Computed values

Task: estimate the RPBE//r2SCAN+rVV10 result for the reaction PH2C(CH3)3(g) → PH2* + C(CH3)3* (dissociative adsorption) at two neighbouring rebonded atoms at a step's foot (bare Si and bare Si) on otherwise H-covered Si(001)-2×1 with rebonded SB steps (4.73 nm² cell) (remark: not checked against measurements).
Answer: adsorption energy prior to reaction, negative for binding -0.76 eV and reaction energy from separated reactants to product -1.78 eV

Q: What does r2SCAN+rVV10 give for the reaction O-Al(NMe2)2* + H2O → O-Al(NMe2)(OH)* + HNMe2 (co-reactant's ligand exchange; following O-H* + Al(NMe2)3 → O-Al(NMe2)2* + HNMe2; the grafted Al is bonded to one O and one OH of the surface) on α-cristobalite SiO2(101) at a hydroxyl coverage of 4.9 nm⁻² (one OH per silanol Si) (lateral cell size 1.63 nm²)?
A: The ΔE_ZPE for the forward barrier from the adsorbed state is -0.05 eV and the change in zero-point energy from the separated reactants to the transition state is 0.05 eV.

Task: estimate the PBE0-D3(BJ) on r2SCAN+rVV10 geometries result for the reaction Si-O + H2S → Si-SH + H-O of one molecule with one Si-O bond in amorphous La2Si2O7 (at one 1.66 Å bond picked as typical, with the attacked Si bonded to 4 O, and the leaving O to 2 Si at an angle of 118° to the bond) (remark: barely checked against measurements; a learned potential made the glass; other bonds change too; probably about 0.2 eV too low, to judge by coupled cluster on molecules; the search is unsure in glasses with a metal; the highest of 2 saddles; a higher saddle may lie on the way).
Answer: transition-state energy relative to the gas-phase molecule and pristine glass 2.20 eV

Q: What does r2SCAN with half a core hole give for an O atom (neighbours Ga at 1.88 Å (which has 4 O), Zn at 2.07 Å (4 O), Zn at 2.10 Å (4 O), In at 2.17 Å (6 O)) in amorphous In-Ga-Zn oxide (In:Ga:Zn = 2:1:3) (defect-free, quenched sample 2, 1 eV broadening, energy scale calibrated to ZnO's measured peak) (remark: not checked against measurements; a learned potential made the glass)?
A: The X-ray absorption cross-section σ at O K-edge peak 1 of 3 is 1.30 Mb, the O K-edge absorption cross section at the 2nd of 3 peaks is 1.11 Mb and the oxygen K-edge X-ray absorption cross section at peak 3 of 3 is 0.43 Mb.

Q: What does DD-PBE0 on HSE06 geometries give for Ir on Zn's site in wurtzite ZnO (space group P63mc) (charge +1, spin 1, about Cs symmetry, nucleus: Ir with 5 O at 2.01 to 2.14 Å, part of the defect and with the most spin) (remark: transition-metal guests' couplings missed their lab check; the orbital term is left out, and may be large; the isotropic part lacks core polarization)?
A: The anisotropic ¹⁹³Ir hyperfine constant b (A∥ = a + 2b) is -21.8 MHz.

Q: What does r2SCAN+rVV10 give for the polar Pca2₁ phase of HfO2 with 6.25 cat.% In and compensating vacancies on 1.56% of O sites ((111) film with εxx = εyy = 0% in the film plane, one Hf30In2O63 SQS supercell, homogeneous reversal via space group Pbcm, O atoms traversing the cation planes) (remark: not checked against measurements)?
A: The energy barrier to polarisation reversal, ΔEb is 183.5 meV per formula unit, the total energy change on polarization reversal with the dopant configuration frozen is 11.9 meV per formula unit, the spontaneous polarization Ps (half the switched charge along c) is 68.2 μC cm⁻² and the OOP spontaneous polarization is 39.8 μC cm⁻².

Task: estimate the optB88-vdW//rev-vdW-DF2 result for cyclo[CCHCH2CHCHCHCHCH](ads) + O(ads) → cyclo[CCCH2CHCHCHCHCH](ads) + OH(ads) on Rh(100) (remark: the same calculation in rev-vdW-DF2 missed its lab check).
Answer: activation energy relative to the separately adsorbed reactants 1.13 eV

Q: What does RPBE on r2SCAN geometries give for the Bi_Si defect in dinickel silicide (space group Pnma, no. 62) (remark: not checked against measurements)?
A: The solution energy of Bi relative to bulk Bi and bulk Si is 3.54 eV.

Q: What does G0W0@ωB97X-D3(BJ)//ωB97X-D3(BJ) give for gaseous c-C4F7 (name: heptafluorocyclobutyl radical) (remark: not checked against measurements)?
A: The ionization energy of occupied level 13, counted from the highest, degenerate levels grouped is 20.0 eV, the ionization energy of occupied level 14, counted from the highest, degenerate levels grouped is 20.8 eV, the ionization energy of occupied level 15, counted from the highest, degenerate levels grouped is 20.9 eV, the ionization energy of occupied level 16, counted from the highest, degenerate levels grouped is 21.5 eV, the ionization energy of occupied level 17, counted from the highest, degenerate levels grouped is 22.1 eV and the ionization energy of occupied level 18, counted from the highest, degenerate levels grouped is 24.0 eV.

Task: estimate the optB88-vdW//rev-vdW-DF2 result for the Ir–cyclo[C(CH2)CHCHCHCH] fragment on the Ir(211) surface carrying 3.7 preadsorbed O atoms per nm² (lateral cell area: 1.09 nm²) (remark: the same calculation in rev-vdW-DF2 missed its lab check on clean surfaces).
Answer: formation energy relative to Ir(s), CH4(g) and H2(g) 4.92 eV

Q: What does HSE06 on r2SCAN+rVV10 geometries give for polar orthorhombic (Pca21) HfO2 with Er on 6.25% of the cation sites and compensating vacancies on 1.56% of the O sites ((001) film at 0% biaxial strain, one quasi-random Hf30Er2O63 cell, uniform polarization reversal with the polar and spacer layers swapping roles) (remark: 4f levels left out)?
A: The computed Eg (at the transition state) is 5.46 eV.

Q: What does r2SCAN on HSE06 geometries give for N on O's site next to N on O's site in rutile SnO2 (space group P42/mnm) (charge +1, spin 1/2, about C1 symmetry, nucleus: O with 3 Sn at 2.04 to 2.10 Å, 2.68 Å from the atom with the most spin) (remark: this charge is never the stable one; in a test radical the isotropic part was over 25% off the all-electron value)?
A: The a_iso(¹⁷O) is 0.94 MHz and the ¹⁷O anisotropic hfi parameter (A∥ − a)/2 is -7.74 MHz.

Q: What does rev-vdW-DF2//r2SCAN+rVV10 give for the reaction AlCl3* + NH3(g) → AlCl3(NH3)* at a top Al atom (originally bonded to 3 O) on clean a-Al2O3 (A = 1.11 nm² per surface cell) (remark: not checked against measurements; a state may be metastable; one patch of a glass that a learned potential made)?
A: The energy change on ligand uptake is -1.01 eV.

Task: estimate the PBEsol + dilute-defect thermodynamics with r2SCAN vibrations result for Mo on Al's site paired with interstitial Al in Al8Mo3 (space group C2/m) (lowest such form found, cell with β = 101°) (remark: not checked against measurements).
Answer: lg cd at thermal equilibrium, 400 °C, stoichiometric material, cd per lattice site -36.2, log10 of the equilibrium defect concentration per lattice site at 400 °C with 0.2 at.% excess Al -43.3 and log10 of the equilibrium defect concentration per lattice site at 400 °C with 0.2 at.% excess Mo -29.5

Q: What does rev-vdW-DF2 give for the reaction Cu(Me-amd)* → Cu* + Me-amd* on Al/Cu-terminated θ-CuAl2(101) (Me-amd: N,N'-dimethylacetamidinate) (remark: this method missed its lab check)?
A: The ETS − EIS, with the adsorbed reactant as initial state is 0.39 eV and the transition-state energy relative to the gas-phase reactant is -4.38 eV.

Task: estimate the PBEsol on r2SCAN+rVV10 geometries result for perovskite-type PbTiO3 ((110) epitaxial film at a biaxial misfit strain of 0%, P1 phase, pseudocubic axes chosen so that a ≤ b) (remark: not checked against measurements).
Answer: average BEC of O along a -3.37 e, mean Born charge of oxygen in the b direction -2.97 e and mean Born effective charge Z*cc of O -3.22 e

Task: estimate the ωB97X-D3(BJ) result for the transition state of the gas-phase silylation CoCl2 + SiHCl3 → Co(SiCl3)Cl + HCl (quartet path).
Answer: abs(ν_imag) 259 cm-1, length of the extra cobalt-chlorine bond connecting the two reaction partners 2.42 Å, MBO of the extra Co–Cl bond between the two reactants 0.44, length of the extra cobalt-hydrogen bond connecting the two reaction partners 1.97 Å, MBO of the extra Co–H bond between the two reactants 0.13 and Hirshfeld charge of the first reactant fragment -0.05 e

Q: What does rev-vdW-DF2 give for the dissociation of SiHI2* into SiI2* and H* on the Si-terminated HfSi(210) surface (lattice parameters b < c < a) (remark: this method missed its lab check; an adsorbate has partly split)?
A: The ETS − EIS, with the adsorbed reactant as initial state is 0.49 eV.

Q: What does HSE06 ΔSCF on r2SCAN geometries give for C on O's site next to Ti on Ga's site in beta-Ga2O3 (space group C2/m) (charge -1, on the O site with 4 Ga at 1.87 to 2.07 Å and the Ga site with 6 O at 1.94 to 2.07 Å, atom: C with 3 Ga at 1.88 to 2.00 Å and 1 Ti at 1.93 Å, part of the defect) (remark: such values missed their lab check)?
A: The C 1s BE shift referenced to the C_i defect with charge +4 is -11.91 eV.

Task: estimate the optB88-vdW//rev-vdW-DF2 result for dissociation of adsorbed NH2 into NH* and H* on Al-terminated NiAl(100) (remark: not checked against measurements).
Answer: ΔE_rxn (species adsorbed separately) 0.19 eV

Task: estimate the optB88-vdW//rev-vdW-DF2 result for the reaction Ru(dmbd)(CO)3* → Ru(CH3C(CH2)C(CH2)CH2)(CO)3* + H* on Ru(10-15) precovered with 1.2 dmbd per nm² (1.69 nm² cell, dmbd: 2,3-dimethylbutadiene) (remark: the same calculation in rev-vdW-DF2 missed its lab check on clean surfaces' barriers).
Answer: transition-state energy relative to the gas-phase reactant -3.12 eV

Task: estimate the ωB97M-V//r2SCAN+rVV10 result for the etch step *Ga + *NH2 + HF(g) + H2O(g) → *Ga-F + H2O(g) + NH3(g) (HF turning NH2 into NH3, with H2O as the proton's relay) on GaN(0001) (0.75 ML NH2 + 0.25 ML NH3, occupying all Ga top sites) (A = 1.05 nm² per surface cell) (remark: not checked against measurements; the polar slab has an unscreened field).
Answer: co-adsorption energy of both molecules before reaction (negative if bound) -0.92 eV, E_rxn, isolated reactants to isolated products -1.24 eV and energy of the adsorbed products relative to the separated reactants, before desorption -0.11 eV

Q: What does LAK on r2SCAN geometries give for an In atom (bonded to 5 O; to 6 O without the defect; 1.78 Å from the defect) at an O vacancy (charge +2; the missing O was bonded to 3 In; nearest metals In at 1.8 Å, In at 2.1 Å, In at 2.5 Å, In at 3.3 Å and Ga at 3.3 Å) in amorphous In-Ga oxide (In:Ga = 2:1) (remark: such values missed their lab check, which had only other elements; a learned potential made the glass; includes a lasting rearrangement of the glass)?
A: The nuclear quadrupole interaction constant C_Q(¹¹⁵In) is 115 MHz.

Task: estimate the transition-state theory on r2SCAN+rVV10 result for the etch step (*N)2(*NH)Si(NH2) + HF(g) + NH3(g) → (*N)2(*NH)SiF + NH3(g) + NH3(g) (HF replacing NH2, with NH3 as the proton's relay) on a-Si3N4 surface model with 4.3 NH2 sites and 4.3 NH sites per nm² (four-coordinate Si site, Si-N = 1.71/1.71/1.81/1.85 Å in the initial state, 1.71 Å bond dissociates, 1.16 nm² periodic cell) (remark: this method missed its lab check on barriers; a proton is already shared or passed in the adsorbed state; its edge-sharing tetrahedra may be unusually reactive; one patch of a glass that a learned potential made; one site of one small amorphous model; the surface is metastable, as it has a lower form).
Answer: log base 10 of the per-second reaction rate constant of the adsorbed species at 25 °C -6.5, log base 10 of the per-second reaction rate constant of the adsorbed species at 250 °C 2.2 and log base 10 of the per-second reaction rate constant of the adsorbed species at 600 °C 6.8